HSE06+D3(BJ)//r2SCAN+rVV10 gives cobalt cluster (6 atoms) on SiO₂ (α-cristobalite, (101) surface, 4.9 NH₂ per nm²) (lowest form found, unreacted with the surface) (remark: the same calculation in r2SCAN+rVV10 missed its lab check; may include a change of the surface itself; rests on an intact structure that is metastable against reacting with the surface; the program warned about an electronic state; the surface is metastable, as it has a lower form) an energy to split into adsorbed clusters of 4 and 2 atoms of 1.74 eV.